Calculated properties

C14H18ClN3O4 (#2) by r2SCAN+rVV10 → minimum H–O interatomic distance 0.98 Å, minimum H–N interatomic distance 1.02 Å, minimum C–H interatomic distance 1.08 Å, minimum C–O interatomic distance 1.23 Å, minimum C–N interatomic distance 1.29 Å, C–C nearest-neighbor distance 1.38 Å
C7H7IN2O3 (#2) by r2SCAN+rVV10 → mean Bader atomic volume of carbon 9.1 Å³, mean Bader atomic volume of hydrogen 5.4 Å³, mean Bader atomic volume of oxygen 15.6 Å³, mean Bader atomic volume of nitrogen 11.3 Å³, mean Bader atomic volume of iodine 44.5 Å³
V3Fe4Zn (#166) by r²SCAN → Vzz(Zn) 0.48 ×10²¹ V/m², asymmetry parameter of the electric field gradient at Zn 0.00, unsigned quadrupole coupling constant (QCC) of Zn 1.41 MHz, maximum zinc nuclear quadrupole resonance (NQR) frequency 0.422 MHz
YbIF (#189) by r2SCAN+rVV10 → occupation n_5d per Yb atom 0.9, band center ε_5d − E_VBM of occupied Yb states -5.73 eV, occupation n_4f per Yb atom 13.9, band center ε_4f − E_VBM of occupied Yb states -0.16 eV, occupation n_5p per I atom 5.2, band center ε_5p − E_VBM of occupied I states -4.81 eV
Tl2AgU2Te6 (#12) by r2SCAN+rVV10 → absolute value of the spin moment μS at the U site (SOC included) 1.83 Bohr magnetons
MgHf2Rh4Sn (R-3m) by r²SCAN → Vzz(Mg) -0.20 ×10²¹ V/m², asymmetry parameter of the electric field gradient at Mg 0.00, unsigned quadrupole coupling constant (QCC) of Mg 0.959 MHz, maximum magnesium nuclear quadrupole resonance (NQR) frequency 0.288 MHz, Vzz(Hf) 1.31 ×10²¹ V/m², asymmetry parameter of the electric field gradient at Hf 0.00
Pd6SnSb2 (#189) by r²SCAN → interband ε2 at 0.5 eV 67, interband ε2 at 0.75 eV 52, interband ε2 at 1 eV 30, interband ε2 at 1.25 eV 26, interband ε2 at 1.5 eV 21, interband ε2 at 2 eV 17
ScTiCu4ZnGa (P4/mmm) by r²SCAN → occupation n_3d per Zn atom 9.9, barycentre of the filled part of the Zn 3d band referenced to the Fermi energy -7.23 eV, occupation n_4s per Ga atom 1.3, barycentre of the filled part of the Ga 4s band referenced to the Fermi energy -7.39 eV, occupation n_4p per Ga atom 3.0, barycentre of the filled part of the Ga 4p band referenced to the Fermi energy -3.47 eV
YZnAl (#194) by r²SCAN (remark: metallic, and in good metals electrons carry most of the heat) → Pugh ratio (K/G) 1.26, P-wave velocity VP 5.67 km s⁻¹, transverse sound velocity 3.52 km s⁻¹, average speed of sound 3.88 km s⁻¹, Debye temperature 421 K, lower limit of lattice thermal conductivity 0.94 W/(m·K)
SrRhPdGe2 (I-4m2) by r²SCAN → ħω_p (intraband, unscreened) 4.42 eV, unscreened plasma energy (minimum over polarisation directions) 4.20 eV, lowest plasmon excitation energy 14.06 eV, plasmonic figure of merit −ε′/ε″ at 633 nm 0.26, solar absorptivity of the opaque material 44 %, fraction of daylight transmitted by a 10-nm-thick film 43 %
SnMo(PO4)2 (C2/m) by r2SCAN+U → Vzz(Sn) -8.49 ×10²¹ V/m², asymmetry parameter of the electric field gradient at Sn 0.63, Vzz(Mo) 14.8 ×10²¹ V/m², asymmetry parameter of the electric field gradient at Mo 0.69, unsigned quadrupole coupling constant (QCC) of Mo 7.87 MHz, maximum molybdenum nuclear quadrupole resonance (NQR) frequency 2.19 MHz
Ag6SnBi (#187) by r²SCAN → ρλ product along the least favorable axis 15.7 ×10⁻¹⁶ Ω m²